First-principles data

monolayer ZrS2 on Mo(100) by r2SCAN+rVV10 with HSE06 band edges (remark: the sheet didn't stay whole; this method failed a lab check: a barrier's change between two contacts, against spectra) → electron Schottky barrier 0.598 eV, hole Schottky barrier 1.389 eV
AlGaN2(000-1) contacted by V3Ge by r2SCAN with HSE06 band edges (remark: this method failed its lab check) → electron Schottky barrier 1.72 eV, hole Schottky barrier 2.47 eV
Ir(001) on a LiNbO3(11−20) substrate by r2SCAN+rVV10 with HSE06 band edges → electron Schottky barrier 1.35 eV
AlGaAs2(001) contacted by ZrGa2 by r2SCAN with HSE06 band edges (remark: this method failed its lab check) → electron Schottky barrier 0.96 eV, hole Schottky barrier 0.78 eV